Calculated properties

[harmonic transition-state theory on RPBE//rev-vdW-DF2] the reaction Mo(NH2)Cl4* → Mo(NH2)Cl3* + Cl* on Mo/N-terminated β-Mo2N(001): log₁₀ of the forward rate constant kf (s⁻¹) at 200 °C = 9.8, log₁₀ of the forward rate constant kf (s⁻¹) at 300 °C = 10.3, log₁₀ of the forward rate constant kf (s⁻¹) at 400 °C = 10.7, log10 of the reverse rate coefficient in s⁻¹ per surface site at 300 °C, for unit coverages of the reacting species = 5.3
[harmonic transition-state theory on r2SCAN+rVV10//rev-vdW-DF2] the reaction SiHCl2* → SiCl2* + H* on Si-terminated ZrSi2(021) (axes c < a < b) (remark: the same calculation in rev-vdW-DF2 missed its lab check on barriers; the barrier may be too low, as DFT didn't follow the whole path): log₁₀ of the forward rate constant kf (s⁻¹) at 200 °C = 8.3, log₁₀ of the forward rate constant kf (s⁻¹) at 300 °C = 9.1, log₁₀ of the forward rate constant kf (s⁻¹) at 400 °C = 9.7, log10 of the reverse rate coefficient in s⁻¹ per surface site at 300 °C, for unit coverages of the reacting species = 4.8
[harmonic transition-state theory on rev-vdW-DF2] ring opening of adsorbed cyclo[C(C)CHCHCHCHCH] to CHCHCHCHCHCC* on Mo(110) (remark: this method missed its lab check on barriers): log₁₀ of the forward rate constant kf (s⁻¹) at 200 °C = 5.4, log₁₀ of the forward rate constant kf (s⁻¹) at 300 °C = 6.8, log₁₀ of the forward rate constant kf (s⁻¹) at 400 °C = 7.7, log₁₀ of the backward rate constant kb (s⁻¹) at 300 °C = 2.8
[harmonic transition-state theory on optB88-vdW//rev-vdW-DF2] N(CH3)3(a) → CH3N(CH2)CH3(a) + H(a) on the Co(0001) facet (remark: the same calculation in rev-vdW-DF2 missed its lab check on barriers): log₁₀ of the forward rate constant kf (s⁻¹) at 200 °C = 4.1, log₁₀ of the forward rate constant kf (s⁻¹) at 300 °C = 5.6, log₁₀ of the forward rate constant kf (s⁻¹) at 400 °C = 6.7, log10 of the reverse rate coefficient in s⁻¹ per surface site at 300 °C, for unit coverages of the reacting species = 4.8, log10 of the reactive uptake coefficient per gas-surface collision at T = 300 °C = -2.2
[harmonic transition-state theory on RPBE//rev-vdW-DF2] fragmentation of adsorbed Ta(CH3)Cl2 into TaCl2 and CH3 adspecies on Si-terminated TaSi2(10-12) (remark: the surface itself rearranges): log₁₀ of the forward rate constant kf (s⁻¹) at 200 °C = 7.1, log₁₀ of the forward rate constant kf (s⁻¹) at 300 °C = 8.2, log₁₀ of the forward rate constant kf (s⁻¹) at 400 °C = 9.0
[harmonic transition-state theory on r2SCAN+rVV10//rev-vdW-DF2] decomposition of adsorbed CH3N to adsorbed CH2N and adsorbed H on silicon-terminated HfSi(210) (indexed with b < c < a) (remark: the same calculation in rev-vdW-DF2 missed its lab check on barriers): log₁₀ of the forward rate constant kf (s⁻¹) at 200 °C = 3.5, log₁₀ of the forward rate constant kf (s⁻¹) at 300 °C = 5.0, log₁₀ of the forward rate constant kf (s⁻¹) at 400 °C = 6.2, log10 of the reverse rate coefficient in s⁻¹ per surface site at 300 °C, for unit coverages of the reacting species = 9.8
[harmonic transition-state theory on r2SCAN+rVV10//rev-vdW-DF2] W(C2H5)F2(a) → W(C2H5)F(a) + F(a) on the W(110) facet (remark: the same calculation in rev-vdW-DF2 missed its lab check on barriers): log₁₀ of the forward rate constant kf (s⁻¹) at 200 °C = 9.6, log₁₀ of the forward rate constant kf (s⁻¹) at 300 °C = 10.3, log₁₀ of the forward rate constant kf (s⁻¹) at 400 °C = 10.8, log10 of the reverse rate coefficient in s⁻¹ per surface site at 300 °C, for unit coverages of the reacting species = 8.8
[harmonic transition-state theory on RPBE//rev-vdW-DF2] surface reaction CH3CCH_ads → CH3CC_ads + H_ads on IrAl(110), Al/Ir termination: log₁₀ of the forward rate constant kf (s⁻¹) at 200 °C = -0.5, log₁₀ of the forward rate constant kf (s⁻¹) at 300 °C = 2.1, log₁₀ of the forward rate constant kf (s⁻¹) at 400 °C = 4.0, log10 of the reverse rate coefficient in s⁻¹ per surface site at 300 °C, for unit coverages of the reacting species = 4.9, log10 of the reactive uptake coefficient per gas-surface collision at T = 300 °C = -0.4
[harmonic transition-state theory on optB88-vdW//rev-vdW-DF2] CH2NH2* → CH2* + NH2* on Si-terminated tetragonal WSi2(112) (remark: the same calculation in rev-vdW-DF2 missed its lab check on barriers): log₁₀ of the forward rate constant kf (s⁻¹) at 200 °C = 3.5, log₁₀ of the forward rate constant kf (s⁻¹) at 300 °C = 5.1, log₁₀ of the forward rate constant kf (s⁻¹) at 400 °C = 6.3
[harmonic transition-state theory on rev-vdW-DF2] step Si2H6* + I* → SiH3SiH2* + HI* on Mo3Si(110) with Si termination (remark: this method missed its lab check on barriers; an adsorbate has partly split): log10 of the forward rate coefficient in s⁻¹ per surface site at 200 °C, for unit coverages of the reactants = -1.5, log10 of the forward rate coefficient in s⁻¹ per surface site at 300 °C, for unit coverages of the reactants = 1.2, log10 of the forward rate coefficient in s⁻¹ per surface site at 400 °C, for unit coverages of the reactants = 3.1, log10 of the reverse rate coefficient in s⁻¹ per surface site at 300 °C, for unit coverages of the reacting species = 5.7
[harmonic transition-state theory on RPBE//rev-vdW-DF2] reaction Ru(dmpd)2* → Ru(CH3C(CH)CHC(CH2)CH3)(dmpd)* + H* on Ru(0001) precovered with 5.0 H per nm², 1.59 nm² cell, dmpd: 2,4-dimethylpentadienyl (remark: the search may have missed a lower arrangement of the layer; the barrier may be too low, as DFT didn't follow the whole path; no saddle, as the path falls straight to the products; may be too fast, as any rise to the separated fragments isn't counted; the reactant is unbound in this method, so this means little): log₁₀ of the forward rate constant kf (s⁻¹) at 200 °C = 6.3, log₁₀ of the forward rate constant kf (s⁻¹) at 300 °C = 7.4, log₁₀ of the forward rate constant kf (s⁻¹) at 400 °C = 8.2
[harmonic transition-state theory on rev-vdW-DF2] reaction Me-amd* + HI* → HMe-amd* + I* on Ni(111), HMe-amd: N,N'-dimethylacetamidine, Me-amd: N,N'-dimethylacetamidinate (remark: this method missed its lab check on barriers): log10 of the forward rate coefficient in s⁻¹ per surface site at 200 °C, for unit coverages of the reactants = 11.4, log10 of the forward rate coefficient in s⁻¹ per surface site at 300 °C, for unit coverages of the reactants = 11.6, log10 of the forward rate coefficient in s⁻¹ per surface site at 400 °C, for unit coverages of the reactants = 11.8, log10 of the reverse rate coefficient in s⁻¹ per surface site at 300 °C, for unit coverages of the reacting species = -0.1
[harmonic transition-state theory on rev-vdW-DF2] surface reaction N(CH3)2_ads → CH3NCH2_ads + H_ads on CoSi(100), Co/Si termination (remark: this method missed its lab check on barriers): log₁₀ of the forward rate constant kf (s⁻¹) at 200 °C = 5.8, log₁₀ of the forward rate constant kf (s⁻¹) at 300 °C = 7.0, log₁₀ of the forward rate constant kf (s⁻¹) at 400 °C = 7.9, log10 of the reverse rate coefficient in s⁻¹ per surface site at 300 °C, for unit coverages of the reacting species = 8.4
[harmonic transition-state theory on RPBE//rev-vdW-DF2] cyclo[CH(SiCl)CHCHCHCH]* -> cyclo[CH(Si)CHCHCHCH]* + Cl* on Si-terminated CoSi2(111): log₁₀ of the forward rate constant kf (s⁻¹) at 200 °C = 9.6, log₁₀ of the forward rate constant kf (s⁻¹) at 300 °C = 10.5, log₁₀ of the forward rate constant kf (s⁻¹) at 400 °C = 11.2, log10 of the reverse rate coefficient in s⁻¹ per surface site at 300 °C, for unit coverages of the reacting species = 5.8
[harmonic transition-state theory on r2SCAN+rVV10//rev-vdW-DF2] Al(acac)(CH3)2* → Al(CH3)2* + acac* on the Al/Co-terminated CoAl(110) surface, acac: acetylacetonate (remark: the same calculation in rev-vdW-DF2 missed its lab check on barriers; the program warned about an electronic state; only an estimate, as no saddle converged; the slab's lower magnetic state isn't used): log₁₀ of the forward rate constant kf (s⁻¹) at 200 °C = 3.3, log₁₀ of the forward rate constant kf (s⁻¹) at 300 °C = 5.2, log₁₀ of the forward rate constant kf (s⁻¹) at 400 °C = 6.5, log10 of the reverse rate coefficient in s⁻¹ per surface site at 300 °C, for unit coverages of the reacting species = 10.1, log10 of the reactive uptake coefficient per gas-surface collision at T = 300 °C = 0.0
[harmonic transition-state theory on optB88-vdW//rev-vdW-DF2] CCCC(ads) → 2 C2(ads) on NiSi2(111) with Si termination (remark: the same calculation in rev-vdW-DF2 missed its lab check on barriers; the surface itself rearranges): log₁₀ of the forward rate constant kf (s⁻¹) at 200 °C = 6.0, log₁₀ of the forward rate constant kf (s⁻¹) at 300 °C = 7.3, log₁₀ of the forward rate constant kf (s⁻¹) at 400 °C = 8.2, log10 of the reverse rate coefficient in s⁻¹ per surface site at 300 °C, for unit coverages of the reacting species = 8.6